## GaZr5Sb3 [P63/mcm]
r2SCAN meta-GGA results
spectral width of the hyperbolic regime: 0.00 eV
interband ε2 averaged over 800–2500 nm: 42

## SnAlAu4Mg2 [R-3m]
r2SCAN meta-GGA results
spectral width of the hyperbolic regime: 0.00 eV
interband ε2 averaged over 800–2500 nm: 62

## Au4Mg2LaCa [P4/mmm]
r2SCAN meta-GGA results
spectral width of the hyperbolic regime: 0.00 eV
interband ε2 averaged over 800–2500 nm: 32

## Pd3Te4 [R-3m]
r2SCAN+rVV10 results
spectral width of the hyperbolic regime: 0.00 eV
interband ε2 averaged over 800–2500 nm: 57

## C18H8N5S2 [P21/m]
r2SCAN+rVV10 results
spectral width of the hyperbolic regime: 0.31 eV
interband ε2 averaged over 800–2500 nm: 2.4

## Ti2CuZn [P4/mmm]
r2SCAN meta-GGA results
spectral width of the hyperbolic regime: 0.00 eV
interband ε2 averaged over 800–2500 nm: 30

## Zn6Cu3Pt2 [P1]
r2SCAN meta-GGA results
spectral width of the hyperbolic regime: 0.00 eV
interband ε2 averaged over 800–2500 nm: 46

## GaCu2Se3 [Imm2]
r2SCAN meta-GGA results
spectral width of the hyperbolic regime: 0.00 eV
interband ε2 averaged over 800–2500 nm: 7.7

## CuMg14Sb [P-6m2]
r2SCAN meta-GGA results
spectral width of the hyperbolic regime: 0.00 eV
interband ε2 averaged over 800–2500 nm: 81

## RuMgLa [P-62m]
r2SCAN meta-GGA results
spectral width of the hyperbolic regime: 0.00 eV
interband ε2 averaged over 800–2500 nm: 50

## NbAu2 [P6/mmm]
r2SCAN meta-GGA results
spectral width of the hyperbolic regime: 0.20 eV
interband ε2 averaged over 800–2500 nm: 25

## BaRh2Sb [R-3m]
r2SCAN+rVV10 results
spectral width of the hyperbolic regime: 0.10 eV
interband ε2 averaged over 800–2500 nm: 20